- RuIr3GeSi3 [R3]: r2SCAN meta-GGA cell volume per atom 13.5 Å³/atom
- Ge5SiC2 [R3m]: DFT (PBE) cell volume per atom 17.6 Å³/atom